Task: estimate the HSE06 result for PbF2 (P-3m1, no. 164).
Answer: calculated least direct gap 4.27 eV
When PbF2 (CaF2 type, Fm-3m) is measured, the band gap is 5.0 eV (approximate).

Q: What does HSE06 give for InPtTiLi (F-43m, no. 216)?
A: The calculated least direct gap is 1.95 eV.

Q: What does r2SCAN give for BaNaBN2 (Aem2, no. 39)?
A: The calculated least direct gap is 3.00 eV.

Task: estimate the r2SCANh result for ZnMnBaP2 (I-4m2, no. 119).
Answer: calculated least direct gap 1.47 eV and density 4.91 g/cm³

Task: estimate the HSE06 result for TiHf2GeO8 (I-4, no. 82).
Answer: calculated least direct gap 5.30 eV

Task: estimate the HSE06 result for NaBF4 (I41/a).
Answer: calculated least direct gap 10.62 eV

Task: estimate the HSE06 result for Sr2BiScO6 (R-3).
Answer: calculated least direct gap 3.79 eV

Q: What does HSE06+D3 give for LuTeCl (Cmcm, no. 63)?
A: The calculated least direct gap is 2.20 eV, the density is 6.47 g/cm³ and the energy above competing phases is 36 meV/atom.

Task: estimate the HSE06 result for KCu2TaSe4 (Ama2).
Answer: calculated least direct gap 2.51 eV

Task: estimate the HSE06 result for CdLaCsTe3 (Cmcm, no. 63).
Answer: calculated least direct gap 2.45 eV

Q: What does HSE06 give for GeF2 (P212121, no. 19)?
A: The calculated least direct gap is 5.62 eV.

Q: What does HSE06 give for N3H20Si4Cl3 (P2, no. 3)?
A: The calculated least direct gap is 3.87 eV.

Task: estimate the r2SCAN+rVV10 result for SnZrRb2Te4 (Ama2, no. 40).
Answer: calculated least direct gap 0.71 eV

Task: estimate the HSE06 result for NaN3 (R-3m, no. 166).
Answer: calculated least direct gap 5.78 eV

Q: What does HSE06 give for K3Na(SO4)2 (P-3m1)?
A: The calculated least direct gap is 7.57 eV.

Q: What does HSE06 give for Bi2TeS2 (P3m1, no. 156)?
A: The calculated least direct gap is 1.43 eV.

Task: estimate the HSE06 result for BiPb2NaO6 (R3, no. 146).
Answer: calculated least direct gap 2.12 eV

Q: What does HSE06 give for WNa2O4 (C2/c, no. 15)?
A: The calculated least direct gap is 5.55 eV.

Q: What does HSE06 give for BiRhS (P213)?
A: The calculated least direct gap is 1.32 eV.

Task: estimate the HSE06 result for Cs2Ge2S5 (C2/c, no. 15).
Answer: calculated least direct gap 3.68 eV

Task: estimate the HSE06 result for WHfLi2O6 (R3, no. 146).
Answer: calculated least direct gap 4.74 eV

Q: What does r2SCAN+rVV10 give for Pb2IBr2Cl (Pmc21)?
A: The calculated least direct gap is 3.03 eV.

Q: What does HSE06 give for ZnAcAsO (P4/nmm, no. 129)?
A: The calculated least direct gap is 1.10 eV.

Q: What does HSE06 give for AgYBaO3 (C2/m, no. 12)?
A: The calculated least direct gap is 2.11 eV.